First-principles data

Calculations on diffusion of the Ru vacancy along the Σ3 (111)[1-10] symmetric tilt grain boundary in CsCl-type RuAl with DFT-PBEsol (remark: not checked against measurements) yield a defect segregation energy with respect to bulk RuAl (negative = bound) of -0.78 eV.